Computed values

* bare WC(0001), ending in W, ordered monolayer of the amine C10H6F17N (R-NH2 → RNH2*, R = 1H,1H,2H,2H-perfluorodecyl), 2.73 molecules/nm², 1 per cell: optB88-vdW on rev-vdW-DF2 geometries (remark: this kind of calculation missed its lab check; such changes were mostly too negative; noisy by about 0.05 eV) WF shift vs. uncoated substrate -1.22 eV
* pristine AlN(10-10), ordered monolayer of the carboxylic acid C13H23F3O2 (R-COOH → RCOO* + H*, R = 12,12,12-trifluorododecyl, H* on a surface anion), 3.24 molecules/nm², 1 per cell: BEEF-vdW on rev-vdW-DF2 geometries (remark: this kind of calculation missed its lab check; such changes were mostly too negative) coating-induced work function change Δφ from the vacuum level shift under flat-band conditions -0.56 eV
* pristine RuAl(110), ordered monolayer of the phosphonic acid C7H9O3P (R-PO(OH)2 → RPO3H* + ½ H2, R = benzyl), 3.99 molecules/nm², 2 per cell: BEEF-vdW on rev-vdW-DF2 geometries (remark: this kind of calculation missed its lab check; r2SCAN+rVV10's magnetism here may be an artefact; such changes were mostly too negative) WF shift vs. uncoated substrate -1.29 eV
* pristine GaN(10-10), ordered monolayer of the carboxylic acid C9H18O2 (R-COOH → RCOO* + H*, R = octyl, H* on a surface anion), 2.43 molecules/nm², 2 per cell: rev-vdW-DF2 (remark: this kind of calculation missed its lab check; such changes were mostly too negative) coating-induced work function change Δφ from the vacuum level shift under flat-band conditions -1.18 eV
* wurtzite ZnO, clean (10-10) surface, ordered monolayer of the alcohol C8H18O (R-OH → RO* + H*, R = octyl, H* on a surface anion), 4.47 molecules/nm², 3 per cell: BEEF-vdW on rev-vdW-DF2 geometries (remark: this kind of calculation missed its lab check; such changes were mostly too negative; protons moved, so the layer isn't quite the equation's product) coating-induced work function change Δφ from the vacuum level shift under flat-band conditions -0.91 eV
* bare tetragonal SrTiO3(001), SrO-ended, ordered monolayer of the thiol C6H6S (R-SH → RS* + H*, R = phenyl, H* on a surface anion), 3.3 molecules/nm², 1 per cell: BEEF-vdW on rev-vdW-DF2 geometries (remark: this kind of calculation missed its lab check; such changes were mostly too negative) coating-induced work function change Δφ from the vacuum level shift under flat-band conditions 3.05 eV
* bare rutile TiO2(110), ordered monolayer of the carboxylic acid C13H26O2 (R-COOH → RCOO* + H*, R = dodecyl, H* on a surface anion), 2.61 molecules per nm², 1 per cell: r²SCAN+rVV10 on rev-vdW-DF2 geometries (remark: this kind of calculation missed its lab check; sensitive to the slab's thickness; such changes were mostly too negative) coating-induced work function change Δφ from the vacuum level shift under flat-band conditions -1.50 eV
* bare Ta(110) surface, ordered monolayer of the thiol C12H10S (R-SH → RS* + ½ H2, R = biphenyl-4-yl), 3.72 molecules/nm², 2 per cell: BEEF-vdW on rev-vdW-DF2 geometries (remark: this kind of calculation missed its lab check; such changes were mostly too negative; a packing with broken molecules is lower, so the layer may not last) WF shift vs. uncoated substrate -1.61 eV